Calculated properties

r2SCAN+rVV10 gives the reaction AsH3(g) → AsH2* + H* (dissociative adsorption) at two neighbouring rebonded atoms at a step's foot (bare Si and bare Si) on clean Si(001)-2×1 with rebonded SB steps (4.73 nm² cell) (remark: not checked against measurements; the steps were kept buckled, though a level form with spins is lower in some methods) an adsorption energy before reaction (negative if bound) of -0.49 eV. ωB97M-V//r2SCAN+rVV10 predicts that the etch step (*O)SiF3 + HF(g) → *OH + SiF4(g) (HF breaking the last Si-O back bond; once the site has reacted with 2 HF) on amorphous SiO2 with 4.1 OH per nm² (at a site where one Si atom starts bonded to F at 1.57, F at 1.57, F at 1.57, O at 1.59 Å, 1.45 nm² cell) (remark: not checked against measurements; one patch of a glass that a learned potential made; one site of one small amorphous model; the surface is metastable, as it has a lower form) has an adsorption energy before reaction (negative if bound) of -0.71 eV, a reaction energy (from the separated reactants to the separated products) of 0.07 eV, a reaction energy (from the separated reactants to the separated products, at the best site found) of -0.11 eV and a reaction energy (from the separated reactants to the adsorbed products, before desorption) of -0.31 eV.